{"compound": "ZnBeMgTe3", "space_group": "P3m1", "method": "GGA-PBEsol", "elastic constant C13 [GPa]": 28.47, "elastic constant C33 [GPa]": 96.68, "elastic constant C44 [GPa]": 14.98, "Poisson's ratio (Hill average)": 0.313, "longitudinal speed of sound in a polycrystal [km/s]": 3.892, "transverse speed of sound in a polycrystal [km/s]": 2.032}
{"compound": "AlGeO3", "space_group": "P-31m", "method": "GGA-PBEsol", "elastic constant C13 [GPa]": 66.08, "elastic constant C33 [GPa]": 197.1, "elastic constant C44 [GPa]": 43.71, "Poisson's ratio (Hill average)": 0.277, "longitudinal speed of sound in a polycrystal [km/s]": 7.423, "transverse speed of sound in a polycrystal [km/s]": 4.120}
{"compound": "BeZn4S3Te2", "space_group": "R3m", "method": "GGA-PBEsol", "elastic constant C13 [GPa]": 38.69, "elastic constant C33 [GPa]": 131.0, "elastic constant C44 [GPa]": 26.20, "Poisson's ratio (Hill average)": 0.303, "longitudinal speed of sound in a polycrystal [km/s]": 4.665, "transverse speed of sound in a polycrystal [km/s]": 2.482}
{"compound": "CdKRbO2", "space_group": "I4mm", "method": "GGA-PBEsol", "elastic constant C13 [GPa]": 23.91, "elastic constant C33 [GPa]": 82.66, "elastic constant C44 [GPa]": 9.01, "Poisson's ratio (Hill average)": 0.311, "longitudinal speed of sound in a polycrystal [km/s]": 3.440, "transverse speed of sound in a polycrystal [km/s]": 1.802}
{"compound": "CrTl2F6", "space_group": "P-3m1", "method": "GGA-PBEsol", "elastic constant C13 [GPa]": 19.19, "elastic constant C33 [GPa]": 34.26, "elastic constant C44 [GPa]": 6.82, "largest spin moment on one atom [μB]": 1.733, "Poisson's ratio (Hill average)": 0.368, "longitudinal speed of sound in a polycrystal [km/s]": 2.418}
{"compound": "Ni5Fe", "space_group": "P4/mmm", "method": "GGA-PBEsol", "elastic constant C13 [GPa]": 177.6, "elastic constant C33 [GPa]": 322.2, "elastic constant C44 [GPa]": 145.9, "largest spin moment on one atom [μB]": 2.557, "Poisson's ratio (Hill average)": 0.295, "longitudinal speed of sound in a polycrystal [km/s]": 6.253}
{"compound": "Sr4NiO6", "space_group": "R-3c", "method": "GGA-PBEsol", "elastic constant C13 [GPa]": 56.00, "elastic constant C33 [GPa]": 217.5, "elastic constant C44 [GPa]": 53.18, "Poisson's ratio (Hill average)": 0.264}
{"compound": "ordered Mg0.5Zn0.5Se", "space_group": "I-42d", "method": "GGA-PBEsol", "elastic constant C13 [GPa]": 48.38, "elastic constant C33 [GPa]": 70.20, "elastic constant C44 [GPa]": 29.05, "Poisson's ratio (Hill average)": 0.340, "longitudinal speed of sound in a polycrystal [km/s]": 4.418, "transverse speed of sound in a polycrystal [km/s]": 2.174}